a substrate-free ZrO2 film with a thickness of 8 cation layers, cut parallel to the (101) plane of the polar Pca21 crystal (polar c axis, coverage of 3 H2O per 37 Å² on each face) was studied in LDA on r2SCAN+rVV10 geometries (remark: not checked against measurements; it may have no barrier to the lower form; sensitive to the arrangement of H; only metastable), where its E_vac(P+ face) − E_vac(P− face) equals -2.32 eV. a substrate-free HfO2 film with a thickness of 6 cation layers, cut parallel to the (011) plane of the polar Pca21 crystal (polar axis [001], adsorbed species: OH⁻ (positive face) and H⁺ (negative face), 1 each per 37 Å²) was studied in PBEsol on r2SCAN+rVV10 geometries (remark: not checked against measurements; sensitive to the arrangement of H), where its E_vac(P+ face) − E_vac(P− face) equals 1.05 eV. a substrate-free Hf0.5Zr0.5O2 film with a thickness of 6 cation layers, cut parallel to the (100) plane of the polar Pca21 crystal (polarization along the c axis, alternating Hf/Zr layers, coverage of 1 NH3 per 26 Å² on each surface) was studied in r2SCAN on r2SCAN+rVV10 geometries (remark: not checked against measurements; sensitive to the arrangement of H), where its E_vac(P+ face) − E_vac(P− face) equals -0.23 eV.